diamond cubic Si (space group Fd-3m), Ga on Si's site next to Pt on Si's site, net spin 1 μB at charge 0 and 0 μB at charge -1; r2SCAN (remark: the spin is unsure; such values missed their lab check); emission width at 0 K (hole capture at charge -1): 0.10 eV
aqueous conversion of [Al(C2H5O7P2)(OH)(H2O)3]⁻ (octahedral, singlet, ligand bound by 2 phosphoryl O, protonated at alcohol O and phosphoryl O) to [Al(C2H6O7P2)(OH)2(H2O)2]⁻ (octahedral, singlet, ligand bound by 2 phosphoryl O, protonated at alcohol O and phosphoryl O ×2), balanced by liquid water; ligand, in any protonation state: 1-hydroxyethane-1,1-diphosphonate; PBE0-D3(BJ)/SMD//B3LYP-D4 with no outer waters (remark: not checked against measurements); standard Gibbs energy change at 25 °C: 1.7 kJ/mol
gaseous Pt(CH3)3Cp; ωB97X-D3(BJ); dipole moment: 1.34 D
isolated C⁰–Ca⁰ atom pair, lowest electronic state found, classical scattering by the repulsive part of the potential, by centre-of-mass energy; scalar-relativistic MP2 (remark: not checked against measurements); momentum-transfer cross section (at 100 eV): 1.98 Å²; momentum-transfer cross section (at 300 eV): 1.12 Å²; momentum-transfer cross section (at 1000 eV): 0.461 Å²; momentum-transfer cross section (at 3000 eV): 0.180 Å²
hexagonal GaN, antisite nitrogen on the gallium sublattice, charge -1, spin 1/2, about Cs symmetry, nucleus: Ga with 4 N at 1.93 to 2.14 Å, 3.08 Å from the atom with the most spin, mean of 2 alike; DD-PBE0 on HSE06 geometries; quadrupole coupling eQVzz/h of ⁶⁹Ga: 24.1 MHz; net spin on the atom (in its Voronoi cell): 0.006 electrons
wurtzite InN (space group P63mc), As on In's site, charge +2, no free-carrier scattering, 1e20 defects/cm³, averaged over directions; r²SCAN + T-matrix and Boltzmann transport (remark: this method missed its lab check on dopants that give free carriers; the defect's scattering is probably a little low); lattice thermal conductivity at 300 K (with only the defect's force-constant change): 68.5 W/(m K)
amorphous HfO2 with 6.7 OH/nm², reaction O-H* + HfCl4 → O-HfCl3* + HCl at a full inhibitor layer of butanethiol (bound by BuSH + OH* → C4H9S* + H2O; 3.3 per nm²), less one molecule per cell,, 1.19 nm² cell, gas at 10 Pa; transition-state theory on HSE06-D3(BJ)//r²SCAN+rVV10 (remark: not checked against measurements; an unconfirmed saddle; one patch of a glass that a learned potential made; the separated products may be too high; with estimated vibrations); log10 of the net rate per site in s⁻¹, ignoring competing reactions (150 °C): 2.0; log10 of the net rate per site in s⁻¹, ignoring competing reactions (250 °C): 3.9; log10 of the net rate per site in s⁻¹, ignoring competing reactions (350 °C): 4.1
reaction Ru(Me-amd)2(CO)2(g) + 2 [Al(CH3)2Cl]2(g) → RuAl2(s) + 2 Al(CH3)Cl2(g) + 2 CH3CHNCH3(g) + CH2NH(g) + HCN(g) + 2 CO(g) + 6 CH3(g), Me-amd: N,N'-dimethylacetamidinate; rev-vdW-DF2 (remark: this method missed its lab check, putting depositions too far uphill); electronic reaction energy: 16.51 eV; reaction free energy with each gas at 1 bar (200 °C): 7.65 eV; reaction free energy with each gas at 1 bar (300 °C): 6.03 eV; reaction free energy with each gas at 1 bar (400 °C): 4.43 eV
R3m-phase InGaZnO4 doped on the Zn site at W/(W + Zn) = 11.1 at.% (1.4×10²¹ W atoms/cm³), crystal with Ga and Zn in separate layers, periodic array of neutral dopants, at the undoped r2SCAN lattice, site symmetry m, no spin-orbit coupling; HSE06 on r²SCAN geometries (remark: not checked against measurements); shift on doping of the lowest level into which the valence band edge splits (majority spin): -0.693 eV; spectral weight of the lowest level into which the valence band edge splits (majority spin): 14 %; shift on doping of the second-lowest level into which the valence band edge splits (majority spin): -0.191 eV; spectral weight of the second-lowest level into which the valence band edge splits (majority spin): 52 %; shift on doping of the third-lowest level into which the valence band edge splits (majority spin): 5.811 eV; spectral weight of the third-lowest level into which the valence band edge splits (majority spin): 11 %
gas-phase dissociative electron attachment e⁻ + MoCp(CO)2(NO) → Mo(CO)2(NO) + Cp⁻; r²SCAN-D4//ωB97X-D3(BJ) (remark: not checked against measurements; the double hybrid and the other functionals disagree); thermochemical threshold energy at 0 K: 3.13 eV
monoclinic Ga2O3, defect pair of a carbon substitutional on oxygen and a nitrogen substitutional on oxygen, charge 0, spin 1/2, on the O site with 3 Ga at a mean 1.87 Å and the O site with 3 Ga at a mean 1.87 Å, about Cs symmetry, nucleus: Ga with 3 O at 1.83 to 1.84 Å and 1 N at 1.97 Å, 2.75 Å from the atom with the most spin, mean of 2 alike; PBEsol on HSE06 geometries (remark: this charge is never the stable one); quadrupole coupling eQVzz/h of ⁶⁹Ga: -18.2 MHz; net spin on the atom (in its Voronoi cell): 0.026 electrons
amorphous SiO2 with 4.1 OH/nm², reaction O-H* + RuCpEt(CO)2 → O-RuEt(CO)2* + CpH (RuCpEt(CO)2 = dicarbonyl(cyclopentadienyl)(ethyl)ruthenium) at a full inhibitor layer of (dimethylamino)trimethylsilane (bound by SiMe3(NMe2) + H* → SiC3H9* + C2H7N; 2.8 per nm²), 1.45 nm² cell; r²SCAN+rVV10 (remark: not checked against measurements; a higher saddle may lie on the way; an unconfirmed saddle; one patch of a glass that a learned potential made; the slab has a lower form); transition-state energy (relative to the separated reactants): 2.64 eV; activation barrier (from the adsorbed state): 3.24 eV; shift of the transition-state energy by the inhibitor (inhibited less uninhibited surface, each at its best site): 2.15 eV
SrTiO3 (perovskite, 8 f.u.) with Mg-for-Ti substitution (×1) and O vacancy (×1), lowest arrangement found, stress-free, space group P1; r²SCAN+rVV10 (remark: not checked against measurements; its symmetry isn't settled); effective coordination number of Ti: 5.8; largest displacement of Ti from its ideal site: 0.16 Å; mean bond length of Mg: 1.983 Å; shortest bond of Mg: 1.930 Å; effective coordination number of Mg: 5; largest displacement of Mg from its ideal site: 0.06 Å
amorphous ternary oxide containing indium and zinc in a mole ratio of 1 to 1, O atom (bonded to 4 Zn; 3.01 Å from the defect) at an O vacancy holding one H (charge +1; as H on metal; the missing O was bonded to 1 In and 3 Zn; nearest metals Zn at 1.7 Å, In at 2.2 Å, Zn at 2.4 Å, Zn at 2.5 Å and In at 3.3 Å); HSE06 on r²SCAN geometries (remark: such values missed their lab check; a learned potential made the glass); quadrupole coupling C_Q of ¹⁷O: 2.81 MHz
surface reaction HI* + Cl* → HCl* + I* on the Ru(0001) surface; RPBE//rev-vdW-DF2 (remark: a lower minimum lies just before the saddle); activation barrier from the separately adsorbed reactants: 0.16 eV
freestanding ZrO2 membrane with (001) faces and 8 cation layers, derived from the tetragonal P42/nmc polymorph, indexed on a 3.6 × 3.6 × 5.2 Å cell, with 2 H2O taken up on each face per 26 Å² cell; r²SCAN+rVV10 (remark: not checked against measurements; it may have no barrier to the lower form; only metastable); mean cation Bader charge in cation layer 1 (counted from the surface, mean of both faces): 2.71 e; mean cation Bader charge in cation layer 2 (counted from the surface, mean of both faces): 2.69 e; mean cation Bader charge in cation layer 3 (counted from the surface, mean of both faces): 2.69 e; mean cation Bader charge in cation layer 4 (counted from the surface, mean of both faces): 2.69 e
bare (111)-oriented rhodium surface, C atom (in C4MoO4; bonded to O and Mo, and to 3 Rh of the surface) of reacted Mo(CO)6 (split into C4MoO4 (on Rh) and 2 × CO (on Rh)), coverage 1.01 per nm²; r²SCAN on r²SCAN+rVV10 geometries (remark: other products may be lower); Bader charge of C (ground state): 0.65 e; Bader charge of C (with the core hole, counting its charge): -0.08 e; adsorbate's gain of Bader electrons with the core hole (which overstates the charge transfer): 1.22
amorphous In-Ga-Zn oxide (In:Ga:Zn = 1:3:6), Zn atom (neighbours O at 1.92, 1.93, 2.13 and 2.18 Å; nearest metal Zn at 2.86 Å; 2.14 Å from the defect) at an O vacancy (charge +1; the missing O was bonded to 1 Ga and 3 Zn; nearest metals Ga at 1.8 Å, Zn at 1.9 Å, Zn at 2.1 Å, Zn at 2.6 Å and Ga at 3.1 Å); r2SCAN (remark: a learned potential made the glass; this form is never the stable one in HSE06); net s spin on the atom (in its PAW sphere): 0.008 electrons; net p spin on the atom (in its PAW sphere): 0.005 electrons; net d spin on the atom (in its PAW sphere): 0.005 electrons
Nb3Ru5B2 (space group P4/mbm, tetragonal), r2SCAN structure; r²SCAN+SOC + Boltzmann transport with a constant mean free path (remark: the same calculation in r2SCAN missed its lab check; so anisotropic that a polycrystal's value can lie far from the mean); ordinary weak-field Hall coefficient at 295 K (negative if electron-like) (field along a): 5.92 ×10⁻¹⁰ m³/C; ordinary weak-field Hall coefficient at 295 K (negative if electron-like) (field along c): 74.0 ×10⁻¹⁰ m³/C; ordinary weak-field Hall coefficient at 295 K (negative if electron-like) (averaged over directions): 28.6 ×10⁻¹⁰ m³/C
gas-phase dissociative electron attachment e⁻ + HfCp(OMe) → HfCp⁻ + OCH3; PBE0-D3(BJ)//ωB97X-D3(BJ) (remark: not checked against measurements); thermochemical threshold energy at 0 K: 4.61 eV
bare α-Al2O3(1-102), recoil ejection of Al from the surface, kick along the outward normal to the Al atom, which has 5 Al-O bonds to the surface and lies 0.41 Å below the highest atom, 1.22 nm² cell at 0 K, one trajectory after a recoil of 19.8 eV; r²SCAN molecular dynamics; kinetic energy of the Al along the normal (at 42.14 fs): 5.01 eV; kinetic energy of the Al along the normal (at 51.17 fs): 4.05 eV; kinetic energy of the Al along the normal (at 61.05 fs): 3.29 eV; kinetic energy of the Al along the normal (at 71.77 fs): 2.74 eV; kinetic energy of the Al along the normal (at 83.26 fs): 2.36 eV
ordered Hf0.5Zr0.5O2 (space group Pc, monoclinic), cobalt substitutional on hafnium, net spin 4 μB at charge -1 and 3 μB at charge -2; HISS (remark: such barriers missed their lab check, and real ones can be far lower); Marcus capture barrier (electron capture at charge -1): 2.04 eV
Mo(C6H6)2 adsorbed on Mo(110) precovered with 11.4 H per nm², 1.75 nm² cell; rev-vdW-DF2; net Bader charge on the adsorbate: -0.55 e; work function change on adsorption: -0.90 eV; highest harmonic wavenumber of the adsorbate: 3100 cm-1
2H-stacked MoSe2 (P63/mmc) in which rhenium substitutes for 2% of the molybdenum atoms (impurity density 3.2×10²⁰ cm⁻³), bulk layered crystal, periodic array of neutral dopants, at the undoped r2SCAN+rVV10 lattice, no spin-orbit coupling; LAK on r²SCAN+rVV10 geometries (remark: not checked against measurements); calculated band gap of the undoped host: 1.063 eV
pre-reaction complex of the gas-phase protolysis WOCl4 + CH3OH → WO(CH3O)Cl3 + HCl, singlet; ωB97X-D3(BJ); W-Cl distance (bond that the reaction breaks): 2.32 Å; W-Cl Mayer bond order (bond that the reaction breaks): 1.01; H-O distance (bond that the reaction breaks): 0.97 Å; H-O Mayer bond order (bond that the reaction breaks): 0.94; W-O distance (bond that the reaction forms): 2.38 Å; W-O Mayer bond order (bond that the reaction forms): 0.26
Zr6CuBi2 (space group P-62m), r2SCAN structure; PBEsol + Boltzmann transport with a constant mean free path (remark: not checked against measurements); transverse orbital magnetoresistance Δρ/ρ (averaged over three axes, with field times mean free path at 100 T nm): 0.87 %; transverse orbital magnetoresistance Δρ/ρ (averaged over three axes, with field times mean free path at 1000 T nm): 30 %; longitudinal orbital magnetoresistance Δρ/ρ (averaged over three axes, with field times mean free path at 100 T nm): 0.44 %; longitudinal orbital magnetoresistance Δρ/ρ (averaged over three axes, with field times mean free path at 1000 T nm): 15 %
TiSi (space group Pnma, orthorhombic), boron substitutional on silicon; LAK + defect scattering theory (remark: not checked against measurements; only the initial slope, as a whole at.% may add far less; may not be converged with the cell's size); residual resistivity in the dilute limit (averaged over directions): 6.49 μΩ cm per at.%
intrinsic stacking fault (ISF) on (111) in random fcc Cu0.917Mg0.083, without segregation; RPBE on r²SCAN geometries (remark: the same calculation in r2SCAN missed its lab check); fault energy: 23.0 mJ/m²
decomposition of surface-bound CHNC(CH3)NC to surface-bound CNC(CH3)NC and hydrogen adatom on Co(0001); rev-vdW-DF2 (remark: this method missed its lab check); activation barrier from the adsorbed reactant: 0.23 eV
Mg2Ir5ZnB2 (space group P4/mbm, tetragonal), r2SCAN structure; LAK + Boltzmann transport with a constant mean free path (remark: the same calculation in r2SCAN missed its lab check; so anisotropic that a polycrystal's value can lie far from the mean); apparent carrier density from the size of the mean Hall coefficient at 295 K: 8.61 ×10²² cm⁻³; Hall mobility at 295 K per nm of mean free path: 0.581 cm²/(V s)
RuCl4(ads) → RuCl3(ads) + Cl(ads) on Al-terminated RuAl(100); RPBE//rev-vdW-DF2; activation barrier from the adsorbed reactant: 0.47 eV; energy of the transition state relative to the gas-phase reactant: -5.03 eV
fcc Ir symmetric tilt Σ5 (210)/[001] GB with Si solute, substituting on the most open Ir site, one solute atom per 0.83 nm²; r2SCAN (remark: this method missed its lab check); segregation energy from a substitutional site in bulk Ir (negative if bound): 0.28 eV